We ran optB88-vdW//r2SCAN+rVV10 on the reaction HfCl4 → HfCl3* + Cl* at a full inhibitor layer of benzoic acid (bound by PhCOOH + OH* → C7H5O2* + H2O; 5.0 per nm²), less one molecule per cell, on amorphous HfO₂ surface bearing 6.7 OH groups per nm² (surface cell area 1.19 nm²) (remark: not checked against measurements; one patch of a glass that a learned potential made; the top may be a constrained point on the way into the layer) and found that its apparent activation energy relative to the separated reactants is 0.21 eV and its ΔE‡ shift of the TS level by the inhibitor (inhibited − uninhibited, best site on each) is 2.21 eV. When the reaction [C4H7O2]* + Ru(tmm)(CO)3 → [C4H7O2]Ru(tmm)(CO)2* + CO (Ru(tmm)(CO)3 = tricarbonyl(trimethylenemethane)ruthenium) at a full inhibitor layer of butanoic acid (bound by nPrCOOH → C4H7O2* + ½ H2; 6.1 per nm²), less one molecule per cell, on pristine Cu(111) (in-plane cell area 1.48 nm², pressure of the gas 10 Pa) is calculated with transition-state theory on rev-vdW-DF2//r2SCAN+rVV10 (remark: not checked against measurements; an unconfirmed saddle; with estimated vibrations), the Arrhenius activation energy for reaction from the adsorbed state (250 °C) is 2.43 eV, the log10 of the forward rate constant from the adsorbed state (s⁻¹) at 250 °C is -10.9, the common logarithm of the rate coefficient for the reverse process (per second) at 250 °C is 6.1 and the log10 of the fraction of impinging molecules that react at 250 °C is -26.4. We ran r2SCAN+rVV10 on the reaction AlCl3 → AlCl2* + Cl* at a full inhibitor layer of aniline (bound by aniline → C6H6N* + ½ H2; 2.7 per nm²), less one molecule per cell, on pristine W(110) (surface cell area 1.48 nm²) and found that its dTS(Al–Cl), reacting atoms is 2.80 Å, its dTS(Al–W), reacting atoms is 2.88 Å and its dTS(Cl–W), reacting atoms is 2.52 Å. When the reaction C5H13O3Si* + H2O → C5H14O3Si + OH* at a full inhibitor layer of trimethoxy(propyl)silane (bound by Si(nPr)(OMe)3 + H* → SiC5H13O2* + CH4O; 1.8 per nm²) on TiN(111) surface with a full O monolayer at bulk-continuation N sites, one in three O present as O-H (surface cell area 1.62 nm²) is calculated with optB88-vdW//r2SCAN+rVV10 (remark: r2SCAN+rVV10 missed its lab check on layers' densities and losses), the ΔE, separated reactants → adsorbed products is -0.42 eV, the ΔEr for non-interacting reactants going to non-interacting products is 1.41 eV and the by-product desorption energy is 1.83 eV. When (2,4-dimethylpentadienyl)(ethylcyclopentadienyl)ruthenium adsorbed on a full inhibitor layer of ethanol (bound by EtOH → C2H5O* + ½ H2; 5.7 per nm²) on pristine Ru(0001) (surface cell area 1.57 nm²) is calculated with transition-state theory on r2SCAN+rVV10 (remark: not checked against measurements; with estimated vibrations), the log10(k_des/s⁻¹) for molecular desorption at 150 °C is 12.9. We ran transition-state theory on ωB97M-V//r2SCAN+rVV10 on Mo(CO)6 adsorbed on a full inhibitor layer of octylphosphonic acid (bound by OctPO3H2 + OH* → PC8H18O3* + H2O; 4.1 per nm²), less one molecule per cell, on amorphous SiO₂ surface bearing 4.1 OH groups per nm² (surface cell area 1.45 nm²) (remark: not checked against measurements; one patch of a glass that a learned potential made; the reference layer relaxed to a lower form; the slab has a lower form; with estimated vibrations) and found that its Arrhenius activation energy of molecular desorption at 250 °C is 0.43 eV, its log10(k_des/s⁻¹) for molecular desorption at 150 °C is 11.3, its log10(k_des/s⁻¹) for molecular desorption at 250 °C is 12.3 and its log10(k_des/s⁻¹) for molecular desorption at 350 °C is 13.0.